Calculated properties

At the r²SCAN level, Mg6RuZn12 (space group R-3) shows a plasma frequency of 4.60 eV, a rms Fermi velocity of 6.85 ×10⁵ m/s, a resistivity times mean free path of 17.2 ×10⁻¹⁶ Ω m², a lowest plasma frequency of 4.06 eV, a highest plasma frequency of 4.85 eV and a resistivity times mean free path along best axis of 15.7 ×10⁻¹⁶ Ω m².
At the r²SCAN level, Ba2Pd4GeSb3 (space group P-4m2) shows a plasma frequency of 4.10 eV, a rms Fermi velocity of 5.42 ×10⁵ m/s, a resistivity times mean free path of 16.6 ×10⁻¹⁶ Ω m², a lowest plasma frequency of 2.43 eV, a highest plasma frequency of 4.73 eV and a resistivity times mean free path along best axis of 12.8 ×10⁻¹⁶ Ω m².